DFT results

| Compound | Case | Theory | Remark | Result |
|---|---|---|---|---|
| Pt (111)/LiF (110) stack | - | r2SCAN+rVV10 | this method failed a lab check: a work of adhesion's change between two substrates | work of separation (WoS) 0.59 J/m^2; metal–substrate work of adhesion W_a (not exceeding 2σ_metal) 0.59 J/m^2; contact angle θ 136 deg |
| interstitial oxygen at the interface of Si₀.₇₅Ge₀.₂₅ grown on (110)-oriented silicon | 1.19×10¹⁴ per cm² | DFT-r2SCAN | the alloy is an ordered stand-in | interstitial energy in the silicon interior with respect to the main interface site 0.11 eV; energy of an interstitial at the interface relative to the main interface site 0.00 eV; relative energy of an interstitial in the bulk of Si₀.₇₅Ge₀.₂₅ (main interface site as zero) 0.01 eV |
| cubic VN (100) on a tetragonal MoSi₂ (001) substrate | - | r2SCAN+rVV10 | - | work of interfacial separation 1.66 J/m^2; minimum interfacial distance 1.81 angstrom; contact potential difference V_CPD -0.84 eV |
| tetragonal PdS (110) on a CsCl-type TlCl (110) substrate | - | r2SCAN+rVV10 | - | work of interfacial separation 0.45 J/m^2; minimum interfacial distance 2.69 angstrom; potential step due to the interface dipole 0.63 eV |
| Fm-3m HfO2(110) on P21/c La2SiO5(100) | - | r2SCAN+rVV10 with HSE06 band edges | - | valence band offset ΔE_v (positive if lower in the substrate) 0.15 eV; conduction band offset ΔE_c (positive if lower in the substrate) -0.66 eV |
| film of largely disordered CuTi on a-HfO₂, interfacial oxygen 2 nm⁻² | - | DFT-r2SCAN | a learned potential made the glass; this method failed its lab check | Φ_m,eff 3.846 eV |
| TiO₂ (112) (I4₁/amd) on a cubic CaO (100) substrate | - | r2SCAN+rVV10 | - | work of interfacial separation 0.39 J/m^2; minimum interfacial distance 2.53 angstrom; potential step due to the interface dipole 0.93 eV |
| F-43m InP(100) on C2/m Sb2AsS2(20-1) | - | r2SCAN+rVV10 | - | work of interfacial separation 0.67 J/m^2; minimum interfacial distance 2.55 angstrom; potential step due to the interface dipole 0.22 eV |